hydroxylated anatase TiO$_2$(001) surface (4.7 terminal OH/nm²), Ti atom (in F2HOTi; bonded to 2 F and O, and to 2 O of the surface) of the adsorbed product of the step O-TiF3* + H2O → O-TiF2(OH)* + HF (earlier: TiF4 binds at O-H and loses F as HF), adsorbate coverage of 0.78 per nm²; HSE06 ΔSCF on r²SCAN+rVV10 geometries (remark: its lab check passed, but had no case like this; the real surface's full reconstruction is left out; the product may have lower forms; less sure, as electrons probably drifted into a level that the hole pulls down; less sure for a transition metal in a compound); E$_B$(Ti 2p3/2) − E$_B$(substrate Ti 2p3/2) 0.29 eV
clean C54-TiSi$_2$(001) slab, surface Ti atom (bonded to 8 Si, and to Cl and Mo of the adsorbate; level with the adsorbate-free surface's top heavy atom; one of 2 alike) beside intact adsorbed MoCl5, adsorbate coverage of 0.64 per nm²; r²SCAN ΔSCF on r²SCAN+rVV10 geometries (remark: its lab check passed, but had no case like this; the thin slab distorts; the surface is metastable, as it has a lower form; at best metastable, as a reacted form is lower); E$_B$(Ti 2p3/2) − E$_B$(substrate Ti 2p3/2) 0.68 eV; Ti 2p3/2 core-level shift excluding final-state screening, relative to the same line of the substrate 0.93 eV; ΔBE_final(Ti 2p3/2) vs. substrate peak -0.25 eV